Simulation summary

rev-vdW-DF2 run on the reaction Ni(CH3N(CH2)CH2CH(CH3)O)* → Ni* + CH3N(CH2)CH2CH(CH3)O* on Ni(111) (remark: DFT didn't follow the whole path) finished: Ni-C bond length in the transition state (breaking bond) = 2.46 Å, ν‡ (magnitude of the imaginary frequency, fixed slab) = 58 cm^-1, net atomic Bader charges summed over the adsorbate in the transition state = -0.62 e, change in forward activation energy on including zero-point energy = -0.03 eV
r²SCAN on HSE06 geometries run on alpha-quartz silicon(IV) oxide, sulfur-sulfur pair (SO–SO), charge +1, spin 1/2, about C2 symmetry, nucleus: O with 2 Si at 1.59 to 1.63 Å, 3.17 Å from the atom with the most spin, mean of 2 alike finished: ¹⁷O quadrupole coupling constant = -5.17 MHz, atomic spin population (Voronoi partitioning) = 0.005 electrons
HSE run on interstitial H near the interface of Al2O3 on In0.5Ga0.5As(110), 0.1 Å into the amorphous Al2O3 from interface 2, the lower (110) face of In0.5Ga0.5As against Al2O3, bonded to 1 As at charge +1, bonded to 1 As at charge -1 (remark: one site in one model; shallow levels aren't counted) finished: stable defect charge at EF − EV = 0, with EV that of In0.5Ga0.5As = 1 e, thermodynamically stable charge state at EF = E_CBM in In0.5Ga0.5As = -1 e
LAK on r²SCAN geometries run on amorphous Ga-Zn oxide (Ga:Zn = 2:1), O atom (bonded to 2 Ga and 2 Zn; 2.72 Å from the defect) at an O vacancy holding two H (charge +2; as one H on metal and a hydroxyl; the missing O was bonded to 2 Ga and 1 Zn; nearest metals Ga at 1.7 Å, Zn at 2.0 Å, Ga at 2.5 Å, Zn at 2.9 Å and Ga at 3.1 Å) (remark: such values missed their lab check; a learned potential made the glass; includes a lasting rearrangement of the glass) finished: electric quadrupole coupling constant C_Q of the O-17 nucleus = -3.93 MHz
r²SCAN-D4/SMD//B3LYP-D4 run on aqueous cleavage of the Si-Ge bond of SiH-Ge at a corner of a ten-atom cage cut from silicon and capped with H, as on a (111) face, with Si elsewhere (a cluster model of SiGe) by water, 3 additional explicit water molecules, pure water, associative mechanism (remark: this method missed its lab check; no saddle was found, so a constrained structure stands in for it) finished: Gibbs free energy change ΔG on going from the separated reactants to the second TS (Si–Ge scission) at 25 °C = 119.5 kJ/mol
binary-encounter-Bethe (BEB) theory on Hartree-Fock orbitals with an ωB97M-V threshold run on gaseous Sc(tBu)Cl2, name: (tert-butyl)dichloroscandium (remark: not checked against measurements) finished: Maxwellian electron-impact ionization rate coefficient at Te = 2 eV = 5e-16 m³/s, Maxwellian electron-impact ionization rate coefficient at Te = 3 eV = 3.9e-15 m³/s, Maxwellian electron-impact ionization rate coefficient at Te = 5 eV = 2.6e-14 m³/s, Maxwellian electron-impact ionization rate coefficient at Te = 10 eV = 1.4e-13 m³/s
harmonic transition-state theory on RPBE//rev-vdW-DF2 run on decomposition of CH3CH2CH2CH* into CH3CH2CH2C* and H* over the Mo/Si-terminated (110) facet of MoSi2 in its tetragonal phase finished: log10(k1/s⁻¹), forward step, T = 200 °C = 10.9, log10(k1/s⁻¹), forward step, T = 300 °C = 11.3, log10(k1/s⁻¹), forward step, T = 400 °C = 11.6, log10 of the backward rate constant in site⁻¹ s⁻¹ at 300 °C and unit coverages = 8.2
r²SCAN+rVV10 run on MoCl5/Ge(100)-(2×1)-H (one H bonded to each dimer atom), adsorbed as the whole molecule, 0.78 per square nanometre (remark: the gap nearly closes, so it's sensitive to the cell and method) finished: surface deformation energy = 0.14 eV, adsorbate preparation energy = 0.34 eV, E_int between the deformed adsorbate and surface = -1.40 eV, non-local van der Waals contribution to the adsorption energy = -0.49 eV, adsorption-induced change in zero-point energy = 0.01 eV, highest-frequency harmonic mode of the adsorbate = 397 cm^-1